We ran PBE0-D3(BJ)//ωB97X-D3(BJ) on the gas-phase dissociation AlMe2(nBu) → AlMe2 + nBu (remark: not checked against measurements) and found that its energy required to break the bond at T = 0 K is 3.19 eV.

When the splitting of a free SiCl(NH3) molecule into neutral Si(NH3) and Cl fragments is calculated with PBE0-D3(BJ)//ωB97X-D3(BJ) (remark: not checked against measurements), the energy required to break the bond at T = 0 K is 4.29 eV.

We ran CCSD(T)//ωB97X-D3(BJ) on the splitting of a free TiCl2(NH3) molecule into neutral TiCl(NH3) and Cl fragments (remark: not checked against measurements; a ground state's spin is unsure) and found that its energy required to break the bond at T = 0 K is 5.35 eV.

We ran PBE0-D3(BJ)//ωB97X-D3(BJ) on the gas-phase dissociation In(O2CH)2 → In(O2CH) + O2CH (remark: not checked against measurements) and found that its energy required to break the bond at T = 0 K is 2.08 eV.

When cleavage of the SiF(NH2)2–NH2 bond in gas-phase SiF(NH2)3 is calculated with r²SCAN-D4//ωB97X-D3(BJ) (remark: not checked against measurements), the energy required to break the bond at T = 0 K is 4.59 eV.

We ran r²SCAN-D4//ωB97X-D3(BJ) on the gas-phase dissociation N2H2 → NH + NH (parent molecule: diazene) (remark: not checked against measurements) and found that its energy required to break the bond at T = 0 K is 4.91 eV.

We ran r²SCAN-D4//ωB97X-D3(BJ) on the reaction In(NH2)(g) → In(g) + NH2(g) (remark: not checked against measurements) and found that its energy required to break the bond at T = 0 K is 2.93 eV.

When the splitting of a free BFBr2 molecule into neutral BBr2 and F fragments is calculated with B2GP-PLYP-D3(BJ)//ωB97X-D3(BJ) (remark: not checked against measurements), the energy required to break the bond at T = 0 K is 6.95 eV.

When the splitting of a free GeH3(NH2) molecule into neutral GeH2(NH2) and H fragments is calculated with ωB97M-V//ωB97X-D3(BJ) (remark: not checked against measurements), the energy required to break the bond at T = 0 K is 3.40 eV.

We ran ωB97M-V//ωB97X-D3(BJ) on the gas-phase dissociation InH(OEt) → In(OEt) + H (remark: not checked against measurements) and found that its energy required to break the bond at T = 0 K is 0.91 eV.

When the gas-phase dissociation TaCl4(dmae) → TaCl4 + dmae (dmae: 2-dimethylaminoethoxo) is calculated with PBE0-D3(BJ)//ωB97X-D3(BJ) (remark: not checked against measurements), the energy required to break the bond at T = 0 K is 4.69 eV.

We ran B2GP-PLYP-D3(BJ)//ωB97X-D3(BJ) on the gas-phase dissociation FeCl2 → FeCl + Cl (remark: not checked against measurements; a ground state's spin is unsure) and found that its energy required to break the bond at T = 0 K is 4.61 eV.

We ran B2GP-PLYP-D3(BJ)//ωB97X-D3(BJ) on the gas-phase dissociation Hf(MeCp)Me → Hf(MeCp) + CH3 (remark: not checked against measurements; spin-contaminated) and found that its energy required to break the bond at T = 0 K is 3.08 eV.

We ran PBE0-D3(BJ)//ωB97X-D3(BJ) on the gas-phase dissociation CoMe(CO)3 → CoMe(CO)2 + CO (remark: not checked against measurements; the double hybrid and the other functionals disagree; a ground state's spin is unsure) and found that its energy required to break the bond at T = 0 K is 1.06 eV.

When (GaI3)2(g) → 2 GaI3(g) is calculated with PBE0-D3(BJ)//ωB97X-D3(BJ) (remark: not checked against measurements), the energy required to break the bond at T = 0 K is 0.90 eV.

When the gas-phase dissociation SCl3 → SCl2 + Cl is calculated with B2GP-PLYP-D3(BJ)//ωB97X-D3(BJ) (remark: not checked against measurements), the energy required to break the bond at T = 0 K is 0.70 eV.

When the splitting of a free FeF2(CO)4 molecule into neutral FeF(CO)4 and F fragments is calculated with B2GP-PLYP-D3(BJ)//ωB97X-D3(BJ) (remark: not checked against measurements; the double hybrid and the other functionals disagree; a ground state's spin is unsure), the energy required to break the bond at T = 0 K is 2.47 eV.

When the gas-phase dissociation AlCl(NCO) → AlCl + NCO is calculated with ωB97M-V//ωB97X-D3(BJ) (remark: not checked against measurements), the energy required to break the bond at T = 0 K is 2.95 eV.

We ran r²SCAN-D4//ωB97X-D3(BJ) on the gas-phase dissociation SiMe2(SMe) → SiMe2 + SMe (remark: not checked against measurements) and found that its energy required to break the bond at T = 0 K is 2.93 eV.

We ran ωB97M-V//ωB97X-D3(BJ) on the gas-phase fragmentation of CF3CF=CHF into CHFCFCF2 and atomic fluorine (parent molecule: (Z)-1,2,3,3,3-pentafluoropropene) (remark: not checked against measurements) and found that its energy required to break the bond at T = 0 K is 5.04 eV.

When the gas-phase dissociation GaMe2(iBu) → GaMe2 + iBu is calculated with r²SCAN-D4//ωB97X-D3(BJ) (remark: not checked against measurements), the energy required to break the bond at T = 0 K is 2.83 eV.

We ran PBE0-D3(BJ)//ωB97X-D3(BJ) on the splitting of a free SbFBr molecule into neutral SbF and Br fragments (remark: not checked against measurements) and found that its energy required to break the bond at T = 0 K is 2.85 eV.

When the gas-phase dissociation GaH2(NEt2) → GaH(NEt2) + H is calculated with ωB97M-V//ωB97X-D3(BJ) (remark: not checked against measurements), the energy required to break the bond at T = 0 K is 3.47 eV.

When the gas-phase dissociation WF3Cl3 → WF2Cl3 + F is calculated with r²SCAN-D4//ωB97X-D3(BJ) (remark: not checked against measurements), the energy required to break the bond at T = 0 K is 4.47 eV.